Computed values

According to r2SCAN+rVV10//rev-vdW-DF2, the CHOH adsorbate on Ru(10-15) precovered with ethylcyclopentadienyl at an areal density of 1.8 nm⁻² (in-plane cell area 1.69 nm²) (remark: the same calculation in rev-vdW-DF2 missed its lab check on clean surfaces; the clean surface's cell may differ in width) has a change in adsorption energy relative to the clean surface (positive = weaker binding) of -0.02 eV.
According to transition-state theory on rev-vdW-DF2//r2SCAN+rVV10, the etch step (*Ge)(*Si)Ge(OH)2 + H2O(g) + H2O(g) → (*Ge)Ge(OH)3 + *SiH + H2O(g) (H2O breaking the Ge-Si back bond, with a second H2O as the proton's relay; once the site has reacted with 1 H2O) on Si0.5Ge0.5(100)-(2×1), with one H on each dimer atom (at the Ge that starts bonded to O at 1.79, O at 1.80, Si at 2.40 and Ge at 2.44 Å, whose 2.40 Å bond breaks, 1.22 nm² cell) (remark: r2SCAN+rVV10 missed its lab check on barriers; a lower path may exist; one random arrangement of the alloy) has a log₁₀ of the surface reaction rate constant k (s⁻¹) from the adsorbed state at 25 °C of -23.0, a log₁₀ of the surface reaction rate constant k (s⁻¹) from the adsorbed state at 250 °C of -8.3 and a log₁₀ of the surface reaction rate constant k (s⁻¹) from the adsorbed state at 600 °C of -0.5.
At the PBEsol level, the band of the antisymmetric Si-N stretch of NH2 bonded to two Si (one mode per cell) at the reacting site before the step N-MoCl4* + NH3 → N-MoCl3(NH2)* + HCl (earlier: MoCl5 binds at N-H and loses Cl as HCl; one surface proton had also moved) on β-Si3N4(0001) with surface densities of 6.0 nm⁻² for NH2 and 6.0 nm⁻² for NH (in-plane cell area of 1.5 nm²) (remark: not checked against measurements; less sure, as it couples to atoms that were held) shows an IR intensity per cell from the dynamic dipole normal to the surface of 0.4 km/mol.
At the RPBE-D3//r2SCAN+rVV10 level, CoCp2 adsorbed on 4H-SiC(0001), with one H on each top Si atom (coverage 1.02 per nm², intact) (remark: not checked against measurements; the gap nearly closes, so it's sensitive to the cell and method) shows an adsorption energy, defined as E(adsorbate/surface) − E(surface) − E(free adsorbate) of -0.35 eV.